DFT results

Task: estimate the HSE06 result for the (112) face of Cs4TlSbCl12 (space group No. 141) (terminated by Cs2Cl6 over TlSb, from the bulk band edges).
Answer: electron affinity 5.06 eV